First-principles data

r2SCAN+U predicts that 4H-SrMnO3 has a number of electrons in occupied 3d states per Mn atom of 4.8, a centroid of the occupied Mn 3d PDOS (E_VBM = 0) of -3.91 eV, a number of electrons in occupied 2p states per O atom of 5.1 and a centroid of the occupied O 2p PDOS (E_VBM = 0) of -2.45 eV.
r2SCAN predicts that MnCr2Se4 (manganese chromium selenide) (Fd-3m) has a number of electrons in occupied 3d states per Mn atom of 5.3, a centroid of the occupied Mn 3d PDOS (E_VBM = 0) of -3.52 eV, a number of electrons in occupied 3d states per Cr atom of 4.7, a centroid of the occupied Cr 3d PDOS (E_VBM = 0) of -2.49 eV, a number of electrons in occupied 4p states per Se atom of 4.8 and a centroid of the occupied Se 4p PDOS (E_VBM = 0) of -3.22 eV.
r2SCAN gives intermetallic Ca5ScAg6 (Cmmm) a number of electrons in occupied 3d states per Sc atom of 1.9, a mean energy of the filled scandium 3d states measured from the Fermi level of -1.39 eV, a number of electrons in occupied 4d states per Ag atom of 9.9 and a mean energy of the filled silver 4d states measured from the Fermi level of -5.08 eV.
r2SCAN+rVV10 predicts that La4BiTe2Se (P2/m) has a number of electrons in occupied 5d states per La atom of 2.1, a number of electrons in occupied 4f states per La atom of 0.2, a mean energy of the filled lanthanum 4f states measured from the Fermi level of -2.00 eV, a number of electrons in occupied 6s states per Bi atom of 1.5, a mean energy of the filled bismuth 6s states measured from the Fermi level of -10.99 eV and a number of electrons in occupied 6p states per Bi atom of 3.6.
r2SCAN predicts that NaHg2O2Cl (P6_222) has a number of electrons in occupied 5d states per Hg atom of 9.7, a centroid of the occupied Hg 5d PDOS (E_VBM = 0) of -5.36 eV, a number of electrons in occupied 2p states per O atom of 5.1, a centroid of the occupied O 2p PDOS (E_VBM = 0) of -2.14 eV, a number of electrons in occupied 3p states per Cl atom of 5.8 and a centroid of the occupied Cl 3p PDOS (E_VBM = 0) of -1.04 eV.
r2SCAN gives AgC2N5 (P2_1/c) a number of electrons in occupied 4d states per Ag atom of 9.8, a centroid of the occupied Ag 4d PDOS (E_VBM = 0) of -1.73 eV, a number of electrons in occupied 2p states per C atom of 2.2, a centroid of the occupied C 2p PDOS (E_VBM = 0) of -5.61 eV, a number of electrons in occupied 2p states per N atom of 3.2 and a centroid of the occupied N 2p PDOS (E_VBM = 0) of -4.54 eV.
r2SCAN gives Rb3AsO4 (Pnma) a number of electrons in occupied 2p states per O atom of 5.1 and a centroid of the occupied O 2p PDOS (E_VBM = 0) of -1.34 eV.
r2SCAN predicts that Ti3TaGa2N2 (titanium tantalum gallium nitride) (P3m1) has a number of electrons in occupied 4p states per Ga atom of 2.3, a mean energy of the filled gallium 4p states measured from the Fermi level of -3.29 eV, a number of electrons in occupied 2p states per N atom of 4.1 and a mean energy of the filled nitrogen 2p states measured from the Fermi level of -6.06 eV.
r2SCAN+U gives Mg30CoNbO32 (P4/mmm) a number of electrons in occupied 3d states per Co atom of 7.9, a centroid of the occupied Co 3d PDOS (E_VBM = 0) of -0.84 eV, a number of electrons in occupied 4d states per Nb atom of 3.4, a centroid of the occupied Nb 4d PDOS (E_VBM = 0) of -3.61 eV, a number of electrons in occupied 2p states per O atom of 5.5 and a centroid of the occupied O 2p PDOS (E_VBM = 0) of -5.35 eV.
r2SCAN gives YScIr2Ge4 (yttrium scandium iridium germanide) (Immm) a number of electrons in occupied 4s states per Ge atom of 1.4, a mean energy of the filled germanium 4s states measured from the Fermi level of -9.18 eV, a number of electrons in occupied 4p states per Ge atom of 2.8 and a mean energy of the filled germanium 4p states measured from the Fermi level of -3.66 eV.
r2SCAN+rVV10 predicts that C6H5IO (P2_12_12_1) has a number of electrons in occupied 5p states per I atom of 4.9 and a centroid of the occupied I 5p PDOS (E_VBM = 0) of -1.55 eV.
r2SCAN predicts that Tl2Pt5S6 (P21/c) has a number of electrons in occupied 6s states per Tl atom of 1.9, a centroid of the occupied Tl 6s PDOS (E_VBM = 0) of -4.54 eV, a number of electrons in occupied 6p states per Tl atom of 1.1, a number of electrons in occupied 5d states per Pt atom of 8.6, a centroid of the occupied Pt 5d PDOS (E_VBM = 0) of -2.79 eV and a number of electrons in occupied 3p states per S atom of 4.4.
r2SCAN predicts that Ba2Pd6PtGe (barium palladium platinum germanide) (C2/m) has a number of electrons in occupied 5p states per Ba atom of 6.0, a mean energy of the filled barium 5p states measured from the Fermi level of -13.09 eV, a number of electrons in occupied 4d states per Pd atom of 9.4, a mean energy of the filled palladium 4d states measured from the Fermi level of -2.49 eV, a number of electrons in occupied 5d states per Pt atom of 9.2 and a mean energy of the filled platinum 5d states measured from the Fermi level of -2.29 eV.
r2SCAN predicts that CaIrSiO6 (P-31c) has a number of electrons in occupied 5d states per Ir atom of 6.1, a centroid of the occupied Ir 5d PDOS (E_VBM = 0) of -4.78 eV, a number of electrons in occupied 3p states per Si atom of 0.8, a centroid of the occupied Si 3p PDOS (E_VBM = 0) of -5.47 eV, a number of electrons in occupied 2p states per O atom of 5.0 and a centroid of the occupied O 2p PDOS (E_VBM = 0) of -3.39 eV.
r2SCAN predicts that CaMg2Ga (Cmcm) has a number of electrons in occupied 4s states per Ga atom of 1.7, a mean energy of the filled gallium 4s states measured from the Fermi level of -6.13 eV, a number of electrons in occupied 4p states per Ga atom of 3.8 and a mean energy of the filled gallium 4p states measured from the Fermi level of -1.80 eV.
r2SCAN predicts that Sc6AsS5 (C2/m) has a number of electrons in occupied 3d states per Sc atom of 1.9, a mean energy of the filled scandium 3d states measured from the Fermi level of -3.60 eV, a number of electrons in occupied 4s states per As atom of 1.5, a mean energy of the filled arsenic 4s states measured from the Fermi level of -11.92 eV, a number of electrons in occupied 4p states per As atom of 4.1 and a mean energy of the filled arsenic 4p states measured from the Fermi level of -3.58 eV.
r2SCAN gives La2CuAu4Al3 (P-4m2) a number of electrons in occupied 5d states per Au atom of 9.6, a mean energy of the filled gold 5d states measured from the Fermi level of -5.28 eV, a number of electrons in occupied 3p states per Al atom of 2.4 and a mean energy of the filled aluminum 3p states measured from the Fermi level of -2.89 eV.
r2SCAN gives Y4W2Si3C3 (C2/c) a number of electrons in occupied 4d states per Y atom of 2.1, a number of electrons in occupied 5d states per W atom of 4.8, a mean energy of the filled tungsten 5d states measured from the Fermi level of -3.36 eV, a number of electrons in occupied 3p states per Si atom of 2.9, a mean energy of the filled silicon 3p states measured from the Fermi level of -3.54 eV and a number of electrons in occupied 2p states per C atom of 3.2.
r2SCAN predicts that Sc3Zr3FeTe2 (scandium zirconium iron telluride) (P-62m) has a number of electrons in occupied 3d states per Sc atom of 1.9, a mean energy of the filled scandium 3d states measured from the Fermi level of -1.57 eV, a number of electrons in occupied 4d states per Zr atom of 3.2, a mean energy of the filled zirconium 4d states measured from the Fermi level of -1.60 eV, a number of electrons in occupied 3d states per Fe atom of 6.8 and a mean energy of the filled iron 3d states measured from the Fermi level of -2.31 eV.
r2SCAN gives intermetallic VNiRuAl (F-43m) a number of electrons in occupied 3d states per V atom of 3.8, a mean energy of the filled vanadium 3d states measured from the Fermi level of -2.29 eV, a number of electrons in occupied 3d states per Ni atom of 8.8, a mean energy of the filled nickel 3d states measured from the Fermi level of -2.80 eV, a number of electrons in occupied 4d states per Ru atom of 7.5 and a mean energy of the filled ruthenium 4d states measured from the Fermi level of -3.05 eV.
r2SCAN+rVV10 predicts that Y4InS2 (yttrium indium sulfide) (Cmcm) has a number of electrons in occupied 4d states per Y atom of 2.1, a mean energy of the filled yttrium 4d states measured from the Fermi level of -2.45 eV, a number of electrons in occupied 5s states per In atom of 1.2, a mean energy of the filled indium 5s states measured from the Fermi level of -5.58 eV, a number of electrons in occupied 5p states per In atom of 2.6 and a mean energy of the filled indium 5p states measured from the Fermi level of -1.55 eV.
r2SCAN+rVV10 gives RbK3Tl4Br8 (rubidium potassium thallium bromide) (R-3m) a number of electrons in occupied 6p states per Tl atom of 0.8, a number of electrons in occupied 4p states per Br atom of 5.6 and a centroid of the occupied Br 4p PDOS (E_VBM = 0) of -1.40 eV.
r2SCAN+U gives Ca4ZnCoSi4O14 (P-4) a number of electrons in occupied 3d states per Zn atom of 9.9, a centroid of the occupied Zn 3d PDOS (E_VBM = 0) of -4.59 eV, a number of electrons in occupied 3d states per Co atom of 7.2, a centroid of the occupied Co 3d PDOS (E_VBM = 0) of -2.29 eV, a number of electrons in occupied 3p states per Si atom of 0.9 and a centroid of the occupied Si 3p PDOS (E_VBM = 0) of -5.09 eV.
r2SCAN predicts that intermetallic Ca2Ir3Ga9 (C2/c) has a number of electrons in occupied 5d states per Ir atom of 8.1, a mean energy of the filled iridium 5d states measured from the Fermi level of -3.00 eV, a number of electrons in occupied 4s states per Ga atom of 1.1, a mean energy of the filled gallium 4s states measured from the Fermi level of -6.76 eV, a number of electrons in occupied 4p states per Ga atom of 2.2 and a mean energy of the filled gallium 4p states measured from the Fermi level of -3.80 eV.